Simulation summary

We ran RPBE//r2SCAN+rVV10 on the removal of one surface atom as RhCl2(g) on Rh(111) slab, initially bare, with Cl surface coverage of 16.1 atoms per square nanometre (0.75 nm^2 surface supercell) (remark: not checked against measurements; a rebuilt layer, which a real surface needn't reach; an upper bound; r2SCAN+rVV10's magnetism here may be an artefact) and found that its energy of removal at the most favourable site found, using surface ligands where any are needed is 1.58 eV.

When the H_i–Ag_Zn center in zinc oxide (ZnO) (charge +1, spin 1/2, about Cs symmetry, nucleus: Ag with 3 O at 2.02 to 2.17 Å and 1 H at 2.05 Å, part of the defect and with the most spin) is calculated with r2SCAN on HSE06 geometries (remark: transition-metal guests' couplings missed their lab check; sensitive to the k-mesh; the orbital term is left out, and may be large), the isotropic hyperfine coupling constant of ¹⁰⁷Ag is -16.4 MHz and the anisotropic ¹⁰⁷Ag hyperfine constant b (A∥ = a + 2b) is 20.4 MHz.

We ran DFT (r2SCAN) on one Cl atom captured by the Si monovacancy in titanium disilicide (TiSi2) [Cmcm, orthorhombic] (most stable Si vacancy site, Cl with 4 Ti and 8 Si neighbors) and found that its Cl Bader charge is -0.76 e and its V_Bader(Cl) is 16.8 Å3.

When the reaction H(g) + SiH3* → SiH2* + H2(g) (abstraction by a radical) at a surface C atom on otherwise H-passivated C(111) diamond surface (next to an H-covered C atom, in-plane cell area 0.88 nm²) is calculated with rev-vdW-DF2//r2SCAN+rVV10 (remark: r2SCAN+rVV10 missed its lab check on barriers), the Ea (relative to the adsorbed state) is 0.02 eV, the ΔETS with reactants at infinite separation as reference is -0.10 eV, the reverse barrier from the adsorbed products is 0.85 eV and the max(Ej − Ei) over all states i and later states j of the reaction path, including the desorbed state is 0.05 eV.

When a single W adatom on a coherently strained Cu bilayer on a substrate of Ru(0001) is calculated with r2SCAN+rVV10 (remark: functionals disagree on its spin; the added element's arrangement is assumed), the closest Cu separation at the diffusion saddle point (lowest-barrier hop) is 2.44 angstrom, the height above the topmost atom of the clean surface at the saddle point of the lowest-barrier hop is 1.70 angstrom, the Bader charge at the saddle point for the most favorable hop is 0.24 e and the magnitude of the adatom's Hirshfeld spin moment at the transition state of the lowest-barrier hop is 3.50 Bohr magnetons.

When polar orthorhombic (Pca21) HfO2 with Sc on 6.25% of the cation sites and compensating vacancies on 1.56% of the O sites ((111) film at +1% biaxial strain, one quasi-random Hf30Sc2O63 cell, uniform polarization reversal with oxygen crossing the cation planes, through Pbcm) is calculated with r2SCAN+rVV10, the volume per cation at the transition state is 32.99 Å3 and the calculated band-gap energy (at the transition state) is 3.9 eV.

When the band of the Si-O stretch of OH bonded to Si (the lower in wavenumber of 2 such; one mode per cell) at the reacting site after the step O-H* + Hf(NEtMe)4 → O-Hf(NEtMe)3* + HNEtMe on amorphous SiO2 with 4.1 OH per nm² (1.5 nm² cell) is calculated with r2SCAN+rVV10 (remark: such values missed their lab check in r2SCAN+rVV10; one small patch, and a learned potential made the glass; the product may have lower forms), the harmonic wavenumber is 931 cm^-1 and the ω_harm (D in place of H) is 932 cm^-1.

We ran r2SCAN ΔSCF on r2SCAN+rVV10 geometries on an N atom (in C6H18N3Sn; bonded to 2 C and Sn, and to Hf of the surface; one of 2 alike) of the adsorbed product of the step Sn(NMe2)4 → Sn(NMe2)3* + NMe2* on clean m-HfO2(-111) (adsorption density 0.76 nm⁻²) (remark: its lab check passed, but had no case like this; the product may have lower forms) and found that its N 1s core-level binding energy (CLBE, from the surface's pre-adsorption vacuum level, aligned to one measured peak) is 404.02 eV.

We ran r2SCAN+rVV10 on a wurtzite-type Al0.67Sc0.33N(0001) capacitor with Ti-terminated TiN(111) electrodes at zero bias (8 cation planes thick, ordered alloy with zigzag chains of the rarer cation, rock-salt TiN strained to fit the film, abrupt single-domain model, with W in place of the metal of the electrode's first plane at its top interface, polarized away from the top interface, at the interface that the polarization points toward) (remark: not checked against measurements; the electrode is strained by up to 5.6%; an electrode reconstructed) and found that its interplanar distance from the film's interfacial cation layer to the nearest electrode plane is 2.58 angstrom, its rumpling of the electrode's first atomic plane is 0.27 angstrom, its area-normalized Bader charge of the adjacent half-electrode is 0.31 e/nm², its average Bader charge of the film's outermost N atoms is -2.23 e and its max. height of film N above the film's terminating cation layer is -0.50 angstrom.

We ran DFT (r2SCAN) on a Zn atom (bonded to 4 O; 3.47 Å from the defect) at an O vacancy holding one H (charge -1; as H on metal; the missing O was bonded to 2 Ga and 2 Zn; nearest metals Zn at 1.8 Å, Zn at 2.2 Å, Ga at 2.7 Å, Ga at 3.1 Å and Ga at 3.4 Å) in amorphous mixed oxide of indium, gallium and zinc in the atomic proportions 1:3:6 (remark: such values missed their lab check; a learned potential made the glass; it may ionize in a larger cell; metals trap two of the electrons, and in HSE06 such forms are almost never as stable as charge +1) and found that its ⁶⁷Zn NMR quadrupolar coupling parameter C_Q is -19.3 MHz and its electric-field-gradient (EFG) asymmetry η is 0.46.

When perovskite-type BaZrO3 co-doped on the Ba sublattice with 1 La and 1 Na per 8 formula units (lowest-energy config. found, stress = 0, SG P-4m2, pseudocubic a ≤ b ≤ c) is calculated with PBEsol on r2SCAN+rVV10 geometries (remark: not checked against measurements), the mean Z*aa(O) is -2.92 e, the avg. O Born effective charge (BEC, bb component) is -2.92 e and the mean Z*cc(O) is -2.88 e.

When splitting of CoH(PF3)2* into CoH(PF3)* + PF3* on the mixed cobalt/silicon-terminated CoSi2(110) surface is calculated with RPBE//rev-vdW-DF2 (remark: this method puts whole depositions too far uphill), the ΔE of reaction with adsorbates at infinite separation is -0.82 eV.

We ran DFT (r2SCAN) on diffusion of interstitial I in ruthenium monosilicide (RuSi) [Pm-3m, cubic] (resting state: I_Si + kicked-out Si, values at the highest TS for 3D diffusion, I coordination: 6 Si + 6 Ru, off-lattice host Si) and found that its I LVM energy (lowest of 3 modes, fixed host) is 21 meV, its I LVM energy (middle of 3 modes, fixed host) is 27 meV and its highest I vibrational frequency ħω in the rigid-lattice approximation is 28 meV.

When the 10 O atoms (those within 4 Å of the defect) at an O vacancy (charge +2; the missing O was bonded to 4 In; nearest metals In at 1.7 Å, In at 2.5 Å, In at 2.7 Å, In at 2.7 Å and Zn at 3.5 Å) in non-crystalline In-Zn oxide of metal composition In:Zn = 1:1 is calculated with DFT (r2SCAN) (remark: not checked against measurements; a learned potential made the glass; the structure isn't a minimum in HSE06; without the cell's charged background, about 0.2 eV higher per unit of positive charge), the mean initial-state ΔEB(O 1s) relative to the same atoms with no defect is 0.27 eV.

When the band of the Ge-O stretch of OH bonded to Ge (3 modes per cell) at the reacting site after the step O-H* + SiMe3(NMe2) → O-SiMe3* + HNMe2 on Ge(100)-(2×1), with one OH and one H on each dimer, and every OH on the same side of the row (1.3 nm² cell) is calculated with r2SCAN+rVV10 (remark: the product may have lower forms), the lowest harmonic frequency in the band is 639 cm^-1, the highest harmonic frequency in the band is 659 cm^-1, the ω_harm for an E-field along the surface normal is 658 cm^-1 and the harmonic vibrational frequency (E ∥ surface) is 653 cm^-1.

We ran r2SCAN on HSE06 geometries on the Cu_i–N_O center in alpha-alumina [R-3c, rhombohedral] (charge -1, spin 1/2, about C1 symmetry, nucleus: O with 3 Al at 1.82 to 1.88 Å and 1 Cu at 2.01 Å, 2.53 Å from the atom with the most spin) (remark: this charge is never the stable one) and found that its ¹⁷O quadrupolar coupling constant CQ is 1.97 MHz and its site spin magnetisation (Voronoi-cell integration) is 0.123 electrons.